Calculated properties

According to r²SCAN with half a core hole, an O atom (neighbours Zn at 1.92 Å (which has 4 O), Zn at 2.00 Å (4 O), Zn at 2.01 Å (4 O), Zn at 2.05 Å (4 O); 2.42 Å from the defect) at an O vacancy (charge +2; the missing O was bonded to 1 Ga and 3 Zn; nearest metals Zn at 2.2 Å, Zn at 2.4 Å, Ga at 2.4 Å, Zn at 2.6 Å and Ga at 3.1 Å) in amorphous In-Ga-Zn-O (In:Ga:Zn = 1:1:4) (broadened by 1 eV, energy scale aligned to the experimental peak of ZnO) (remark: such values missed their lab check; a learned potential made the glass) has a 5th peak energy in O K-XANES (of 5 peaks) of 545.2 eV.
According to HSE06-D3(BJ)//r²SCAN+rVV10, the etch step (*O)3Zr(OH) + HF(g) + H2O(g) → (*O)3ZrF + H2O(g) + H2O(g) (HF replacing OH, with H2O as the proton's relay; Zr in place of the reacting Si atom) on α-cristobalite SiO2(101) with 4.9 single silanols per nm² (1.63 nm² cell) has a calculated thin-slab bandgap (before the etch step, surface states included) of 7.52 eV, a HOMO level of the slab before the etch step (E_vac = 0) of -9.06 eV, a position of the slab's lowest empty level prior to reaction, with the vacuum level set to zero of -1.54 eV, a calculated band gap E_g of the thin slab after reaction (surface states included, any gas-phase product removed) of 7.64 eV, a top of the slab's occupied states relative to vacuum at the end of the step, with any evolved gas removed of -9.10 eV and a lowest unoccupied energy level of the slab relative to vacuum after the reaction step and removal of any gaseous product of -1.46 eV.
According to r²SCAN+rVV10, (cyclopentadienyl)tris(dimethylamido)hafnium adsorbed on a full inhibitor layer of butylphosphonic acid (bound by BuPO3H2 + OH* → PC4H10O3* + H2O; 3.3 per nm²) on amorphous HfO2 with 6.7 OH per nm² (1.19 nm² cell) (remark: one patch of a glass that a learned potential made) has a minimum H(molecule)–O(inhibitor) distance of 2.31 angstrom, a height of the precursor Hf atom above the topmost heavy atom of the undisturbed layer of 2.3 angstrom and a total Bader charge of the adsorbed molecule of 0.02 e.
According to ωB97M-V//PBE0-D3(BJ), the gas-phase reaction BiI3 + NH3 → BiI2(NH2) + HI (remark: not checked against measurements) has a ΔH_rxn at 298 K of 115.3 kJ/mol, a Gibbs energy change on reaction at 298 K and 1 bar of 110 kJ/mol, a Gibbs energy change on reaction at 500 K and 1 bar of 105 kJ/mol and a Gibbs energy change on reaction at 700 K and 1 bar of 99 kJ/mol.
According to HSE06//r²SCAN+rVV10, the removal of one surface atom as SiBr2(g) on (2×1)-reconstructed Si(100) with one H on every dimer atom after H→Br exchange of 6.8 per nm² (1.18 nm^2 surface supercell) (remark: not checked against measurements; an upper bound) has a minimum removal energy over the sites sampled, any ligands coming from the surface of 5.05 eV.
At the ωB97X-D3(BJ) level, gaseous HfI4⁻ (doublet, anion of: hafnium tetraiodide) shows a distance from the hafnium centre to a ligand iodine atom of 2.733 angstrom, a smallest ∠(I–Hf–I) of 101 deg and a max. bond angle I-Hf-I of 127 deg.
According to CCSD(T)//ωB97X-D3(BJ), the gas-phase dissociation GaCl(NMe3) → GaCl + NMe3 (remark: not checked against measurements) has a ΔE_diss(0 K) of 0.60 eV.
At the r²SCAN+rVV10 level, a single Ru adatom on free-standing pristine graphene under 6% biaxial tensile strain (TS for passing through the sheet) shows a perpendicular distance from the mid-plane of the sheet of 0.00 angstrom, a Ru Bader charge of 0.76 e, a Hirshfeld magnetic moment of Ru of 0.98 Bohr magnetons, a total magnetisation of 2 Bohr magnetons, a d_min(Ru–C) of 1.96 angstrom and an E_def(sheet) of 9.22 eV.
At the ωB97M-V//r²SCAN+rVV10 level, the reaction Pb(CH3)* + F* → Pb vacancy + PbF(CH3)(g) at a top Pb atom (originally bonded to 7 F) on (111) crystal plane of beta-phase PbF2, as a surface (1.35 nm^2 surface supercell) (remark: not checked against measurements; the vacancy's form may be peculiar to r2SCAN+rVV10) shows a desorption energy of the etching product of 2.11 eV.
According to transition-state theory on RPBE//r²SCAN+rVV10, the reaction H* + H* → H2(g) (recombinative desorption) at neighbouring atoms of two dimers in one row (Si-H and Si-H) on otherwise clean Si(001)-2×1 with one C atom at the other end of the first atom's dimer (periodic surface cell, 2.36 nm²) (remark: r2SCAN+rVV10 missed its lab check on barriers) has a log k (base 10, s⁻¹), 400 °C of -0.9, a log k (base 10, s⁻¹), 600 °C of 2.4, a log k (base 10, s⁻¹), 800 °C of 4.4 and a log k (base 10, s⁻¹), 1000 °C of 5.9.
According to r²SCAN-D4//ωB97X-D3(BJ), the gas-phase reaction e + SiH2(CO) → SiH(CO) + H⁺ + 2e (remark: not checked against measurements) has a 0 K thermochemical threshold energy of 16.44 eV.
At the r²SCAN+rVV10 on r²SCAN geometries level, an extra Sb atom in amorphous Al2O3 (Fermi level at mid-gap) (remark: not checked against measurements; a learned potential made the glass) shows a stable charge state q of 1 e.
According to optB88-vdW//rev-vdW-DF2, SiCl2 adsorbed on Si/Ti-terminated C54-TiSi2(131) (axes a < b < c) (remark: the same calculation in rev-vdW-DF2 missed its lab check on binding energies; some starts fell apart, so it may be short-lived) has a ΔG of adsorption at 200 °C and a pressure of 10 Pa, harmonic adsorbate model of -2.00 eV, a ΔG of adsorption at 300 °C and a pressure of 10 Pa, harmonic adsorbate model of -1.74 eV and a ΔG of adsorption at 400 °C and a pressure of 10 Pa, harmonic adsorbate model of -1.48 eV.
According to B2GP-PLYP-D3(BJ)//ωB97X-D3(BJ), the SiBr3⁺ + I + 2e⁻ channel in electron ionization of gaseous SiBr3I (remark: not checked against measurements) has a 0 K thermochemical threshold energy of 10.51 eV.
According to r²SCAN+rVV10, anatase TiO2 co-doped with 2 Mg and 4 Ta on Ti sites per 12 formula units (lowest-energy arrangement identified, zero stress, space group P-1, ideal anatase cell setting with a ≤ b) (remark: not checked against measurements) has a lattice parameter a of 3.821 angstrom, a lattice constant b of 3.823 angstrom, a lattice constant c of 9.779 angstrom, a V_f.u. of 35.71 Å^3 and a maximum angular distortion of the unit cell from 90° of 0.1 deg.
According to r2SCAN meta-GGA, H_i-Si_Ga in wurtzite gallium mononitride [P63mc] (charge 0, Cs symmetry, local vibrational mode: the 4th highest of 11) (remark: may lie within the host's longitudinal optical band) has a ²⁸Si→³⁰Si isotope shift of the harmonic frequency for the defect's Si atom of -4.9 cm-1 and a ν_harm(¹⁵N) − ν_harm(¹⁴N) for substitution of one N at a distance of 1.82 Å from the defect Si of -5.7 cm-1.
According to GGA-PBEsol, HfO2:Y,Sc (P21/c monoclinic), Y on 3.12% and Sc on 3.12% of cation sites, compensating vacancies on 1.56% of O sites (zero external stress, random alloy modelled by one Hf30YScO63 SQS) (remark: not checked against measurements) has a shortest axis of the pseudocubic unit cell of 5.113 angstrom, an intermediate pseudocubic lattice parameter of 5.181 angstrom and a longest pseudocubic lattice constant of 5.275 angstrom.
According to PBE0-D3(BJ)//ωB97X-D3(BJ), gaseous IrCl(OH) (name: chloro(hydroxo)iridium) (remark: not checked against measurements; a ground state's spin is unsure) has an AIE of 9.36 eV.
At the r2SCAN meta-GGA level, ZnO (space group P63mc) doped with 2.6×10²¹ cm⁻³ Lu (6.25% of the Zn sublattice) (periodic dopants in charge state q = 0, undoped lattice parameters from r2SCAN, w/o SOC) (remark: not checked against measurements) shows a number of conduction electrons per impurity atom of 1.
At the r²SCAN+rVV10 level, CoCp(CO)2 adsorbed on bare RuAl(110) (non-dissociative adsorption, θ = 1.00 nm⁻²) shows a largest change in C-C bond length on adsorption of 0.018 angstrom.
According to ωB97M-V//ωB97X-D3(BJ), the reaction TiF(NH3)⁺(g) → TiF⁺(g) + NH3(g) (remark: not checked against measurements) has a ΔE_diss(0 K) of 2.08 eV.
According to DFT-LDA, CaZrO3 with the perovskite structure (biaxially strained (001) film, ε = 0%, Pnma structure) (remark: not checked against measurements) has a calculated bandgap energy of 4.04 eV.
At the rev-vdW-DF2 level, the elementary step MoF6* → MoF5* + F* on CH3-covered Mo(110) with 5.3 preadsorbed CH3 per nm² (cell cross-section 1.12 nm^2) (remark: the barrier may be too high, as the path starts above the reactants' lowest state) shows a Mo-F bond length in the transition state (breaking bond) of 2.48 angstrom, a TS imaginary mode frequency with a frozen slab (absolute value) of 126 cm-1, a Bader charge on the adsorbate in the transition state (net) of -2.32 e and a ZPE(TS) − ZPE(reactant state) of -0.04 eV.
According to r2SCAN meta-GGA, amorphous In-Ga-O (In:Ga = 1:5) containing one interstitial O2 molecule (site by a void, relaxed structure for q = 0: triplet O2, zero metal coordination on each O) (remark: a learned potential made the glass; not checked against measurements, and a related check on crystals missed; one site in one model; includes a lasting rearrangement of the glass) has a (0/2-) CTL below the CBM of 0.68 eV and a (-/2-) CTL below the CBM of 0.46 eV.